| Crystal | Symmetry | Case | Method | ε<sub>⊥</sub> (normal to the (0001) plane) [%] |
|---|---|---|---|---|
| rhombohedral CoZnAsBr | R3m | -2.4% isotropic strain within the (0001) plane | PBEsol | 1.319 |